First-principles data

transition-state theory on r2SCAN+rVV10 (no better than guessing on published processes) run on clean Mo(110) surface versus an a-SiO2 surface with 4.1 OH groups per nm², initial uptake of bis(tert-butylimido)bis(dimethylamido)molybdenum after the inhibitor 3-hexyne (100 Pa; a layer with a one-molecule gap in each cell wherever it stays), under 10 Pa of precursor (remark: this method missed its lab check on sticking probabilities; first steps on ideal surfaces, not a film's selectivity; one patch of a glass that a learned potential made; the slab has a lower form; this approach missed its lab check on selectivity; uptake on Mo(110) is rough; uptake on SiO2 may be too high) finished: log10(R_Mo(110)/R_SiO2) for uptake at 150 °C = -31.5, log10(R_Mo(110)/R_SiO2) for uptake at 250 °C = -27.7, log10(R_Mo(110)/R_SiO2) for uptake at 350 °C = -25.0